First-principles data

When the Pb_Si defect in zinc-blende Ge₀.₅Si₀.₅ (ordered model, charge q = 0) is calculated with r2SCAN + T-matrix and Boltzmann transport (remark: this method missed its lab check; the real, disordered material conducts heat much less well), the concentration of defects at which the phonon thermal conductivity at 300 K falls by 10% is 5.3e+17 cm⁻³ and the concentration of defects at which the phonon thermal conductivity at 300 K falls by 50% is 2.7e+19 cm⁻³.
When the gas-phase dissociation BCpCl2⁺ → BCl2⁺ + Cp is calculated with ωB97M-V//ωB97X-D3(BJ) (remark: not checked against measurements), the ΔE_diss(0 K) is 2.54 eV.
We ran HSE06 on r2SCAN geometries on substitutional Ag on the Cd site at the (111) intrinsic stacking fault in cadmium telluride (#216) (charge state -1) (remark: not checked against measurements) and found that its dopant segregation energy at the site closest to the fault plane, taken from the side of the polar fault with the lower dopant energy, negative values meaning segregation is favored is 0.019 eV and its minimum segregation energy over sites near the planar fault, for the side of the polar fault on which the defect has the lower energy, negative if bound to the fault is 0.006 eV.
We ran RPBE on r2SCAN geometries on the Mo_Nb defect in niobium carbide (#225) (remark: not checked against measurements; the ideal crystal is unstable in this method) and found that its solution energy of Mo relative to bulk Mo and bulk Nb is 1.46 eV.
We ran RPBE//r2SCAN+rVV10 on the etch step (*Si)SnF3 + HF(g) → *SiH + SnF4(g) (HF breaking the last Sn-Si back bond; once the site has reacted with 2 F2; Sn in place of the reacting Si atom) on Si(100)-(2×1), with one F on each dimer atom (1.18 nm² cell) (remark: not checked against measurements; may include the relief of strain in an etched pit) and found that its reaction energy from separated reactants to separated products is -0.33 eV, its reaction energy from separated reactants to adsorbed products is 0.74 eV and its E_des of the gaseous product is -1.07 eV.
We ran PBE0-D3(BJ)//ωB97X-D3(BJ) on gaseous Zr(NMe2)2 (name: bis(dimethylamido)zirconium) (remark: not checked against measurements; a ground state's spin is unsure; not a one-electron transition, so may not be a spectrum's first strong band) and found that its vertical IP is 5.56 eV.
We ran binary-encounter-Bethe (BEB) theory on Hartree-Fock orbitals with an ωB97M-V threshold on gaseous GeMe3I (name: iodotrimethylgermane) (remark: not checked against measurements) and found that its maximum total ionisation cross section by electron impact is 17.7 Å² and its electron energy at the peak of the ionisation cross section is 63 eV.
When the Clᵢ defect in tetragonal barium titanate (optimal growth conditions for doping, Cl at -1.52 eV on a chemical-potential scale where the pure element is 0) is calculated with r2SCAN with HSE06 band edges (remark: the perfect host is probably unstable at 0 K; a lower state may be missing; not checked against measurements), the defect formation energy ΔH_D,q (q = 0, E_F = E_V) is 6.49 eV.
We ran transition-state theory on rev-vdW-DF2//r2SCAN+rVV10 on the reaction MoO2Cl2 → MoO2Cl* + Cl* at a full inhibitor layer of hexanethiol (bound by HexSH → C6H13* + S* + ½ H2; 2.6 per nm²), less one molecule per cell, on bare Mo(110) (1.54 nm² cell, gas at 10 Pa) (remark: not checked against measurements; an upper limit; with estimated vibrations) and found that its log₁₀ of the net reaction rate per surface site (s⁻¹) at 250 °C, side reactions ignored is 4.2, its log₁₀ of the net reaction rate per surface site (s⁻¹) at 400 °C, side reactions ignored is 4.2 and its log₁₀ of the net reaction rate per surface site (s⁻¹) at 550 °C, side reactions ignored is 4.1.
When the 4-cation-layer unsupported (011) slab of polar Pmn2_1 HfO₂ (hkl for a 3.4 × 5.1 × 3.8 Å cell, adsorbate-free, P+ and P− faces assigned as cut) is calculated with one-shot HSE06 on r2SCAN+rVV10 orbitals and geometries (remark: not checked against measurements; the film left that phase as it relaxed, and what it became depends on the search), the surface excess energy per unit area relative to the parent crystal, averaged over both sides is 0.816 J m⁻² and the ΔE_tot w.r.t. the bulk P21/c phase is 412.7 meV per cation.
When substitutional S on the Si sublattice at the Σ5 (210)/[001] STGB in fluorite NiSi₂ (substitutional at the most open Si site, one solute per 1.30 nm²) is calculated with r²SCAN (remark: not checked against measurements), the energy change on moving the solute from a substitutional site in bulk NiSi₂ to the segregation site is -1.06 eV.
We ran transition-state theory on r2SCAN+rVV10 on the reaction Si-O + HBr → Si-Br + H-O of one molecule with one Si-O bond in Si₃₂P₄O₇₄ model of phosphosilicate glass with one phosphorus atom per eight silicon atoms (one bond chosen for product stability, 1.63 Å long, coordination 4 O at the attacked Si and 2 Si at the leaving O, angle at that O 137°) (remark: not checked against measurements; the glass is a bond-switching model; may be several orders of magnitude too high; rough, as the saddle's unstable mode wasn't resolved; no tunnelling or back reaction) and found that its log₁₀ k (k in s⁻¹, from the reactant complex, 25 °C) is -35.3 and its lg r at 25 °C (reaction frequency r per bond in s⁻¹, gas uptake equilibrated at 1 bar) is -35.4.
When the reaction cyclo[CCH(O)CH2CH2CCHCH2CH2]* → cyclo[CCH(O)CH2CH2CCHCH2CH]* + H* on Rh(211) is calculated with optB88-vdW//rev-vdW-DF2 (remark: not checked against measurements), the ΔE_r (each adsorbed species calculated separately) is -0.49 eV.
When N on O's site next to a vacancy of O in rutile SnO2 (P42/mnm) (charge +2, spin 1/2, about C2v symmetry, nucleus: N with 3 Sn at 2.07 to 2.25 Å, part of the defect and with the most spin) is calculated with DD-PBE0 on HSE06 geometries, the isotropic hyperfine parameter A_iso of ¹⁴N is 33.0 MHz, the b(¹⁴N) in A∥ = a + 2b is 42.2 MHz, the ¹⁴N quadrupole coupling constant e²qQ/h is 3.44 MHz and the ∫(ρ↑ − ρ↓) dV over the atom's Voronoi cell is 0.940 electrons.
We ran RPBE//r2SCAN+rVV10 on MgO(111) pre-fluorinated to 13.1 bridging F/nm², with 2.2 O/nm² subsequently replaced at 2 F per O (lateral cell area of 0.92 nm²) (remark: a rebuilt layer, which a real surface needn't reach) and found that its E_vac(modified) − E_vac(unmodified), each relative to the potential deep in the slab is -1.36 eV.
When MnP-type palladium monosilicide is calculated with r²SCAN (remark: not checked against measurements), the squared Drude plasma frequency (ħω_p)² along a is 37.4 eV², the (ħω_p,b)² is 27.9 eV² and the squared Drude plasma frequency (ħω_p)² along c is 24.4 eV².
When the Moᵢ defect in cobalt disilicide (#225) is calculated with LAK + defect scattering theory (remark: not checked against measurements), the residual resistivity per atomic percent in the dilute limit is 15.1 μΩ cm per at.%.
When the Geᵢ defect in ordered Hf₀.₅Zr₀.₅O₂ (#7) (ordered phase of the alloy, lowest-energy point on the hopping path) is calculated with HSE (remark: a rival form or path lies close; not checked against measurements), the P_min (q = +4, E_F at VBM), lowest principal value of the elastic dipole tensor P_ij (P > 0 for expansion) is 15.8 eV, the middle eigenvalue of the elastic dipole tensor, charge state +4, E_F at the valence band maximum (positive for lattice expansion) is 24.8 eV and the largest principal elastic dipole component, q = +4, Fermi level referenced to and set at the VBM (positive sign for lattice dilation) is 49.3 eV.
We ran r2SCAN-D4//ωB97X-D3(BJ) on the gas-phase dissociative ionization e⁻ + SeMeBr → SeBr⁺ + CH3 + 2 e⁻ (remark: not checked against measurements) and found that its E_th (thermochemical, 0 K) is 11.37 eV.
When gaseous Rh(N2)⁺ (triplet, cation of: (dinitrogen)rhodium) is calculated with ωB97X-D3(BJ), the Hirshfeld charge on Rh is 0.82 e, the Hirshfeld charge on the dinitrogen ligand is 0.18 e, the Hirshfeld spin population on the Rh atom is 1.97 and the Hirshfeld spin population on the dinitrogen ligand is 0.03.
We ran r2SCAN+rVV10 on zinc- and tantalum-codoped wurtzite AlN, with 25% and 12.5% of cation sites occupied, respectively (stress-free, Al₃₀Zn₁₂Ta₆N₄₈ SQS supercell, one configuration) and found that its effective coordination number of N is 3.8 and its average bond length of N is 1.925 angstrom.
We ran r2SCAN+rVV10 on zinc- and vanadium-codoped wurtzite AlN, with 4.17% and 2.08% of cation sites occupied, respectively (stress-free, Al₄₅Zn₂VN₄₈ SQS supercell, one configuration) (remark: this method missed its lab check) and found that its high-frequency dielectric constant perpendicular to the c axis is 4.45 and its ε_∞ parallel to c is 4.71.
We ran rev-vdW-DF2 on r2SCAN+rVV10 geometries on one H2O molecule in non-crystalline SiC hydrogenated to 42 at.% H (cell formula Si₄₀C₄₄H₆₀) (one amorphous cell, at the diffusion path's bottleneck, nearest atom 1.59 Å from its center in the gas-free matrix, minimum penetrant–matrix distance H–H 1.77 Å) (remark: not checked against measurements; the glass is a bond-switching model; what the saddle joins is unconfirmed; the barrier is only a lower bound for its path; a lower path may be missing) and found that its overall permeation barrier along the optimal minimum-energy path (MEP) through the glass, referenced to the isolated gas species is 0.50 eV and its percolation barrier for diffusion through the glass, measured from the deepest site is 0.85 eV.
We ran scalar-relativistic MP2 on an isolated system of one neutral aluminum atom and one neutral yttrium atom (ΔE = E_pair − ΣE_atom, lowest electronic state identified) (remark: not checked against measurements) and found that its interaction energy at a separation of 2 Å is 2.103 eV and its interaction energy at a separation of 2.2 Å is 0.608 eV.
When the gas-phase dissociation MoCp2(OMe)2 → MoCp2(OMe) + OCH3 is calculated with ωB97M-V//ωB97X-D3(BJ) (remark: not checked against measurements), the bond dissociation energy (BDE) at 0 K is 2.26 eV.
We ran B3LYP-D4/C-PCM on the aqueous cleavage of the Si-C bond of Si(OH)3-CH2Cl (a cluster model of a low-k film, as made or after a plasma) by acid hydrolysis with H3O⁺ (3 further explicit waters, etchant at 1 mol/L, direct path with no adduct) (remark: this method missed its lab check; probably too high, as the hydronium must stay beside the bond) and found that its G(top) − G(bottom) at 25 °C for the two points that set the ωB97M-V barrier is 217.0 kJ/mol.
We ran HSE06 on r2SCAN geometries on an O atom (neighbours Zn at 1.86 Å (which has 3 O), Zn at 1.90 Å (4 O), Zn at 1.94 Å (4 O); 2.72 Å from the defect) at an O vacancy holding one H (charge -1; as H on metal; the missing O was bonded to 1 In, 1 Ga and 1 Zn; nearest metals Ga at 2.1 Å, Zn at 2.3 Å, Zn at 3.1 Å, In at 3.4 Å and Zn at 3.5 Å) in amorphous 1:3:6 indium-gallium-zinc oxide (remark: such values missed their lab check; a learned potential made the glass; it may ionize in a larger cell; metals trap two of the electrons, and in HSE06 such forms are almost never as stable as charge +1) and found that its ¹⁷O quadrupole coupling C_Q (eQV_zz/h) is 4.48 MHz and its asymmetry parameter of the nuclear quadrupole interaction is 0.23.
We ran PBEsol on rescaled r2SCAN geometries on a free-standing 0.64 nm thick (100) film of TiN (Fm-3m) (3 atomic layers, with 5.6 F atoms/nm² adsorbed in an ordered layer on the top face, 300 K, current along [011]) (remark: not checked against measurements) and found that its width-normalized ballistic conductance at ΔE_F = -0.2 eV is 7.47 G₀/nm, its width-normalized ballistic conductance at ΔE_F = -0.1 eV is 7.35 G₀/nm, its width-normalized ballistic conductance at ΔE_F = +0.1 eV is 7.65 G₀/nm and its width-normalized ballistic conductance at ΔE_F = +0.2 eV is 8.66 G₀/nm.
When V_O with 2 added H near the a-Al₂O₃/a-InGaZnO₄ interface (z = 5.1 Å into amorphous Al₂O₃, with z = 0 at interface 1) is calculated with r²SCAN (remark: one site in one model; the passivant doesn't stay bonded at the defect; the same calculation in HSE06 missed its lab check), the ε(+4/+2) − E_VBM, a-InGaZnO₄ is 1.25 eV.
We ran r²SCAN on an O atom (bonded to 2 In and 2 Zn; 2.53 Å from the defect) at interstitial H (charge -1; as H on metal; nearest metals In at 1.8 Å, In at 2.1 Å, Zn at 2.5 Å, Ga at 2.5 Å and Zn at 3.2 Å) in amorphous In-Ga-Zn oxide (In:Ga:Zn = 4:2:3) (remark: such values missed their lab check; a learned potential made the glass; usually not the lowest form at this charge) and found that its ¹⁷O quadrupole coupling C_Q (eQV_zz/h) is 2.72 MHz and its asymmetry parameter of the nuclear quadrupole interaction is 0.61.
We ran B2GP-PLYP-D3(BJ)//ωB97X-D3(BJ) on the gas-phase dissociative electron attachment e⁻ + AlH2(NEtMe) → AlH2⁻ + NEtMe (remark: not checked against measurements) and found that its E_th (thermochemical, 0 K) is 3.11 eV.
We ran r2SCAN+rVV10 on H2O adsorbed on a full inhibitor layer of acetic acid (bound by AcOH + OH* → C2H3O2* + H2O; 5.6 per nm²) on Cu₂O(100) model of the Cu native oxide, with 5.6 bridging OH sites per nm² (lateral cell area: 1.43 nm²) (remark: the reference surface relaxed to a lower form) and found that its closest approach of the molecule's H to any surface O atom is 1.69 angstrom and its q_Bader of the adsorbed molecule is -0.01 e.